Calculated properties

BiSbSeTe2, ultrathin sheet
functional: rVV10
remark: doubtful: it includes the strain energy of another functional's geometry
energy of formation: -0.11 eV per atom

InGa2B2P5 (I-4m2)
functional: PBEsol
energy of formation: -0.11 eV per atom

Be3P2 (beryllium phosphide) (Ia-3)
functional: r²SCAN
energy of formation: -0.31 eV per atom

brucite MgH2O2
functional: PBE+D3(BJ)
energy of formation: -1.78 eV per atom
experiment: formation enthalpy = -924.5 kJ/mol (brucite, 298 K, calorimetry)

BiSb3Se2Te4 (Pm), ultrathin sheet, 1L nanosheet
functional: PET-OMat-S+D3(BJ) (machine-learned potential)
energy of formation: -0.11 eV per atom

Cu3In2AlO6 (C2/m)
functional: RPBE
remark: doubtful: it includes the strain energy of another functional's geometry
energy of formation: -1.22 eV per atom

sinoite (disilicon dinitride oxide)
functional: LDA
remark: doubtful: it includes the strain energy of another functional's geometry
energy of formation: -1.99 eV per atom
experiment: formation enthalpy = -887.5 kJ/mol, or -1.84 eV/atom (sinoite, 298.15 K)

AuGa2 (I4/mcm)
functional: PBE+D3(BJ)
remark: doubtful: it includes the strain energy of another functional's geometry
energy of formation: -0.13 eV per atom